compound; space group; method; total magnetic moment per atom [μB/atom]
Mg5VO6; C2/m; r²SCAN; 0.0
Ba2PdIn3; Cm; r²SCAN; 0.0
C15 HfW2; Fd-3m; r2SCAN+rVV10; 0.0
K3Ca2Cl7; Cmc2_1; r²SCAN; 0.0